Si₂CGe (P3m1, No. 156), at 4 GPa; PBEsol; cell volume per atom 14.4 Å^3/atom
MnCo2Pd (P4mm); PET-OMat-S (machine-learned potential); cell volume per atom 12.8 Å^3/atom